{"compound": "cassiterite (tin dioxide)", "system": "substitutional Os impurity at the Sn site, charge +3, spin 1/2, about D2h symmetry, nucleus: Sn with 6 O at 2.03 to 2.23 Å, 3.8 Å from the atom with the most spin, mean of 4 alike", "method": "r2SCAN on HSE06 geometries", "remark": "the isotropic part lacks core polarization", "isotropic ¹¹⁹Sn hyperfine coupling a [MHz]": -21.0, "axial ¹¹⁹Sn hyperfine coupling b (A∥ = a + 2b) [MHz]": -3.66}